compound, system, functional, remark, "log10 of the site-normalised net rate (s⁻¹) at 150 °C, parallel reactions not considered", "log10 of the site-normalised net rate (s⁻¹) at 250 °C, parallel reactions not considered", "log10 of the site-normalised net rate (s⁻¹) at 350 °C, parallel reactions not considered"
clean TiN(100), "reaction [C6H5O3P]H* + Ru(EtCp)2 → [C6H5O3P]Ru(EtCp)* + EtCpH (Ru(EtCp)2 = bis(ethylcyclopentadienyl)ruthenium) at a full inhibitor layer of phenylphosphonic acid (bound by PhPO3H2 → PC6H6O3* + ½ H2; 4.5 per nm²), 1.78 nm² cell, gas at 10 Pa", transition-state theory on rev-vdW-DF2//r2SCAN+rVV10, "not checked against measurements; from a constrained structure, not a true saddle; its electronic state is in doubt; the final products' energy is unknown; with estimated vibrations", -78.7, -63.9, -53.7
pristine Cu(111), "reaction Hf(OiPr)4 → Hf(OiPr)3* + OiPr* (Hf(OiPr)4 = tetraisopropoxohafnium) at a full inhibitor layer of acetic acid (bound by AcOH → C2H3O2* + ½ H2; 6.7 per nm²), less one molecule per cell,, 1.48 nm² cell, gas at 10 Pa", transition-state theory on rev-vdW-DF2//r2SCAN+rVV10, "not checked against measurements; the inhibitors move aside, over an unknown barrier; the product can fall back, so it assumes a further step that takes 1 s; with estimated vibrations", -20.7, -19.8, -19.1